Simulation summary

When an O atom (bonded to 4 In at 2.11 to 2.21 Å) in low-density a-InGaZnO4 model with ρ = 5.53 g·cm⁻³ (defect-free, melt-quenched sample 6) is calculated with r²SCAN (remark: such values missed their lab check; a learned potential made the glass), the nuclear quadrupole coupling constant C_Q of ¹⁷O is 1.13 MHz and the EFG tensor asymmetry is 0.60.